Calculated properties

Cr8Se13 (C2/m, monoclinic)
functional: DFT (r2SCAN)
site magnetic moment (max.): 3.04 Bohr magnetons
volume magnetization μ0M: 0.60 T
magnitude of the spin polarization at the Fermi level: 95 %
energy by which FM order is favored over the best competing order: 5 meV per magnetic atom

Li2Ag6Ru3IrO12 (P312, trigonal)
functional: DFT (r2SCAN)
ρ: 7.58 g/cm³
cohesion energy: 4.27 eV per atom
N(EF): 0.14 per eV per atom

ScNi4Sn (F-43m, cubic)
functional: DFT (PBEsol)
incompressibility: 170 GPa

Hf12Re5Os4Au5 (C2/m, monoclinic)
functional: DFT (r2SCAN)
incompressibility: 198 GPa

V4Mn5Al (P4/m)
functional: DFT (r2SCAN)
magnetic moment: 0.42 μB/atom

TiVSb4 (P4/mcc, tetragonal), (112)-oriented surface
functional: DFT (r2SCAN)
specific surface energy: 0.66 J/m2

NiCrO4 (Cmcm, orthorhombic)
functional: r²SCAN+U
incompressibility: 85 GPa

Sr11PdTa8O32 (P2, monoclinic)
functional: hybrid DFT (HSE06)
formation enthalpy: -2.94 eV per atom

LaIr4Sb12 (Im-3, cubic)
functional: r²SCAN+rVV10
calculated band gap: 0.00 eV

Bi7Cu8P16TeSe48 (C2)
functional: r²SCAN+D4
ρ: 5.26 g/cm³
ΔE vs. competing phases: 21 meV/atom

Bi23MoSbAs7Te24 (Cm, monoclinic), (010)-oriented surface
functional: r²SCAN+rVV10
specific surface energy: 0.50 J/m2

Ca6Mg23 (Fm-3m, cubic)
functional: DFT (r2SCAN)
shear modulus G: 20 GPa
E: 50 GPa

Co18Ag20Ge3 (P-3), (0001) surface, slab: large
functional: DFT (r2SCAN)
r2SCAN-calculated carbon adsorption energy ΔE_C: 4.74 eV
*CH3 adsorption energy ΔE from r2SCAN: 0.91 eV
difference in adsorption energy (C minus CH3) at the r2SCAN level: 3.83 eV

Cu3Zn2Al3 (R-3m, rhombohedral), (10-11)-oriented surface
functional: DFT (r2SCAN)
work function φ: 4.52 eV

NaSrSiTe (P-4)
functional: hybrid DFT (HSE06)
calculated band gap: 0.80 eV

Dy3YSe6 (R3, rhombohedral)
functional: DFT (r2SCAN)
shear modulus G: 24 GPa
E: 65 GPa

Cs2PbO3 (Cmcm, orthorhombic)
functional: hybrid DFT (HSE06)
calculated smallest valence-to-conduction band separation at the same k-point: 2.93 eV
calculated fundamental gap including spin–orbit effects: 2.93 eV
ρ: 6.36 g/cm³
ΔE vs. competing phases: -38 meV/atom

Cs2MgSiS4 (C2/c, monoclinic)
functional: hybrid DFT (HSE06)
calculated band gap: 3.65 eV

Nb15O37 (C2/m, monoclinic), (001)-oriented surface
functional: RPBE
remark: on (001), O next to Nb, H to O
DFT-RPBE H2O dissociation barrier starting from the gas-phase molecule: 0.56 eV
RPBE energy barrier for H2O dissociation from the molecularly adsorbed state: 0.80 eV
RPBE energy of the H2O dissociation transition state relative to the gas-phase molecule and clean surface: 0.56 eV
RPBE dissociative adsorption energy of H2O (adjacent fragments): 0.50 eV

LaLuB2O6 (P-1, triclinic), (100)-oriented surface
functional: DFT (r2SCAN)
specific surface energy: 0.95 J/m2

CsTh2As2P (P-3m1)
functional: r²SCAN+rVV10
incompressibility: 52 GPa

Rh4Pd2Pt (R-3m, rhombohedral), (0001)-oriented surface
functional: DFT (PBEsol)
work function φ: 5.14 eV

Hf4TlPbB6 (P3m1)
functional: DFT (r2SCAN)
average volume per atom: 13.6 A^3/atom

Ga2(CN2)3 (R-3c)
functional: hybrid DFT (HSE06)
average volume per atom: 11.5 A^3/atom